## Ti2IrCo2PtAl2 (P-4m2)
PBEsol+DMFT results
maximum PM-phase persistent d-shell moment: 0.972 Bohr magnetons
largest instantaneous d-electron local moment: 1.595 Bohr magnetons
quasiparticle mass renormalization: 2.868

## NiK<sub>2</sub>Br<sub>5</sub> (I4mm), neutral interstitial potassium (K<sub>i</sub>), 32-atom cell
PBEsol+DMFT results
maximum PM-phase persistent d-shell moment: 1.363 Bohr magnetons
largest instantaneous d-electron local moment: 1.586 Bohr magnetons

## ζ′-SnAu<sub>5</sub>, manganese incorporated on the gold sublattice (Mn<sub>Au</sub>) (next to 9 Au and 3 Sn), 1 in 20
PBEsol+DMFT results
maximum PM-phase persistent d-shell moment: 3.893 Bohr magnetons
largest instantaneous d-electron local moment: 3.970 Bohr magnetons

## Mo<sub>2</sub>ZrN<sub>3</sub> (P6<sub>3</sub>/mcm), boron incorporated on the nitrogen sublattice (B<sub>N</sub>), 16.7% B
PBEsol+DMFT results
maximum PM-phase persistent d-shell moment: 0.093 Bohr magnetons
largest instantaneous d-electron local moment: 1.704 Bohr magnetons

## SrPd4Ag (F-43m), Zr substituting for Sr, 1 in 4
PBEsol+DMFT results
maximum PM-phase persistent d-shell moment: 0.047 Bohr magnetons
largest instantaneous d-electron local moment: 0.631 Bohr magnetons

## GaMn<sub>2</sub>ZrHf<sub>3</sub>Sb<sub>2</sub> (Amm2)
PBEsol+DMFT results
remark: not the ground state
maximum PM-phase persistent d-shell moment: 3.487 Bohr magnetons
largest instantaneous d-electron local moment: 3.644 Bohr magnetons

## Pd<sub>4</sub>Ti<sub>3</sub> (R-3), copper incorporated on the palladium sublattice (Cu<sub>Pd</sub>) (8-fold site), 1 in 16
PBEsol+DMFT results
maximum PM-phase persistent d-shell moment: 0.262 Bohr magnetons
largest instantaneous d-electron local moment: 1.651 Bohr magnetons

## L10 IrV (P4/mmm)
PBEsol+DMFT results
maximum PM-phase persistent d-shell moment: 0.315 Bohr magnetons
largest instantaneous d-electron local moment: 1.866 Bohr magnetons
quasiparticle mass renormalization: 1.277

## OsNbSb (F-43m), neutral osmium-site vacancy (V<sub>Os</sub>), 24-atom cell
PBEsol+DMFT results
maximum PM-phase persistent d-shell moment: 0.197 Bohr magnetons
largest instantaneous d-electron local moment: 1.726 Bohr magnetons

## trirutile-type Ta<sub>2</sub>NiO<sub>6</sub>, cadmium incorporated on the nickel sublattice (Cd<sub>Ni</sub>), 1 in 4
PBEsol+DMFT results
maximum PM-phase persistent d-shell moment: 1.868 Bohr magnetons
largest instantaneous d-electron local moment: 1.907 Bohr magnetons

## CrRu2 (C2/m), (001) surface, 12.0 Å film
PBEsol+DMFT results
maximum PM-phase persistent d-shell moment: 1.938 Bohr magnetons
largest instantaneous d-electron local moment: 2.811 Bohr magnetons
quasiparticle mass renormalization: 2.141

## InCo<sub>2</sub>FeN (P4/mmm)
PBEsol+DMFT results
maximum PM-phase persistent d-shell moment: 1.518 Bohr magnetons
largest instantaneous d-electron local moment: 2.166 Bohr magnetons

## Pt<sub>3</sub>CoFe<sub>2</sub> (P4/mmm)
PBEsol+DMFT results
maximum PM-phase persistent d-shell moment: 2.672 Bohr magnetons
largest instantaneous d-electron local moment: 2.879 Bohr magnetons

## NiMoAs (P-62m), (10-10) surface plane, 5.2 Å film
PBEsol+DMFT results
maximum PM-phase persistent d-shell moment: 0.445 Bohr magnetons
largest instantaneous d-electron local moment: 1.882 Bohr magnetons
quasiparticle mass renormalization: 1.333

## Al<sub>3</sub>AuRh<sub>2</sub>Zr<sub>3</sub> (P-62m), neutral aluminum-site vacancy (V<sub>Al</sub>), 27-atom cell
PBEsol+DMFT results
maximum PM-phase persistent d-shell moment: 0.020 Bohr magnetons
largest instantaneous d-electron local moment: 1.224 Bohr magnetons

## beta-MoGe2 (I4/mmm)
PBEsol+DMFT results
maximum PM-phase persistent d-shell moment: 0.065 Bohr magnetons
largest instantaneous d-electron local moment: 1.712 Bohr magnetons

## AlZnFe<sub>2</sub> (I4/mmm), tin incorporated on the zinc sublattice (Sn<sub>Zn</sub>), 1 in 9
PBEsol+DMFT results
maximum PM-phase persistent d-shell moment: 1.742 Bohr magnetons
largest instantaneous d-electron local moment: 2.232 Bohr magnetons

## VHf<sub>4</sub>C<sub>5</sub>, (001) surface slab, about 11 Å thick ({100} on the underlying cubic axes), with Si for the outermost C
PBEsol+DMFT results
maximum PM-phase persistent d-shell moment: 0.176 Bohr magnetons
largest instantaneous d-electron local moment: 1.767 Bohr magnetons
quasiparticle mass renormalization: 1.052

## NbCrCN (P4/mmm), hydrogen incorporated on the nitrogen sublattice (H<sub>N</sub>), 1 in 8
PBEsol+DMFT results
maximum PM-phase persistent d-shell moment: 2.602 Bohr magnetons
largest instantaneous d-electron local moment: 3.031 Bohr magnetons

## Al<sub>4</sub>Ni<sub>3</sub>Co (Pmmm), lithium incorporated on the nickel sublattice (Li<sub>Ni</sub>) (site 2 of 2), 1 in 12
PBEsol+DMFT results
maximum PM-phase persistent d-shell moment: 0.268 Bohr magnetons
largest instantaneous d-electron local moment: 1.343 Bohr magnetons

## NbRhNi4 (F-43m), Co substituting for Rh, 1 in 4
PBEsol+DMFT results
maximum PM-phase persistent d-shell moment: 1.515 Bohr magnetons
largest instantaneous d-electron local moment: 1.827 Bohr magnetons

## In<sub>2</sub>Co (Fddd), (010) surface plane, 4.7 Å film
PBEsol+DMFT results
maximum PM-phase persistent d-shell moment: 0.527 Bohr magnetons
largest instantaneous d-electron local moment: 1.473 Bohr magnetons
quasiparticle mass renormalization: 1.745

## TaNb<sub>3</sub>C<sub>3</sub> (Cmcm)
PBEsol+DMFT results
maximum PM-phase persistent d-shell moment: 0.095 Bohr magnetons
largest instantaneous d-electron local moment: 1.673 Bohr magnetons
quasiparticle mass renormalization: 1.042

## Pd<sub>8</sub>Fe (I4/mmm)
PBEsol+DMFT results
maximum PM-phase persistent d-shell moment: 3.111 Bohr magnetons
largest instantaneous d-electron local moment: 3.204 Bohr magnetons

## Pd<sub>2</sub>Co<sub>2</sub>Fe (P-1)
PBEsol+DMFT results
maximum PM-phase persistent d-shell moment: 2.548 Bohr magnetons
largest instantaneous d-electron local moment: 2.784 Bohr magnetons

## Mg2FeCo3 (R-3m), neutral Co-on-Fe antisite, 24-atom cell
PBEsol+DMFT results
maximum PM-phase persistent d-shell moment: 2.053 Bohr magnetons
largest instantaneous d-electron local moment: 2.436 Bohr magnetons

## Mo<sub>3</sub>Zn<sub>2</sub>O<sub>8</sub> (P6<sub>3</sub>mc)
PBEsol+DMFT results
remark: doubtful: this method may have relaxed the cell to another structure than the given one
maximum PM-phase persistent d-shell moment: 0.028 Bohr magnetons
largest instantaneous d-electron local moment: 1.582 Bohr magnetons

## BaMn2PAs (I4mm), Al substituting for Mn, 1 in 10
PBEsol+DMFT results
maximum PM-phase persistent d-shell moment: 3.802 Bohr magnetons
largest instantaneous d-electron local moment: 3.913 Bohr magnetons

## Fe2Pd6Cu (Fmmm)
PBEsol+DMFT results
maximum PM-phase persistent d-shell moment: 2.937 Bohr magnetons
largest instantaneous d-electron local moment: 3.056 Bohr magnetons

## HfTiMn4 (F-43m)
PBEsol+DMFT results
maximum PM-phase persistent d-shell moment: 0.868 Bohr magnetons
largest instantaneous d-electron local moment: 2.218 Bohr magnetons

## Co<sub>4</sub>Rh (I4/mmm), (110) surface plane, 3.6 Å film
PBEsol+DMFT results
maximum PM-phase persistent d-shell moment: 1.341 Bohr magnetons
largest instantaneous d-electron local moment: 1.800 Bohr magnetons
quasiparticle mass renormalization: 4.101

## Co3GaAlIn2 (C2/m)
PBEsol+DMFT results
maximum PM-phase persistent d-shell moment: 0.294 Bohr magnetons
largest instantaneous d-electron local moment: 1.374 Bohr magnetons
quasiparticle mass renormalization: 1.637